According to r2SCAN+rVV10, the reaction Si-C + NH3 → Si-NH2 + H-C of one molecule with one Si-C bond in hydrogen-free silicon oxycarbide glass with 9 atomic percent carbon (simulated as Si42C10O64) (attack at Si with 3 O and 1 C nearest neighbors, breaking a typical 1.97 Å bond to C, which has 4 Si neighbors and bond angles of 100°, 110° and 111° with that bond) (remark: barely checked against measurements; the glass is a bond-switching model; other bonds change too; probably about 0.2 eV too low, to judge by coupled cluster on molecules; includes the molecule's move from another atom, where it may react more easily) has an activation energy Ea from the lowest-energy pre-reaction state at the bond of 1.95 eV.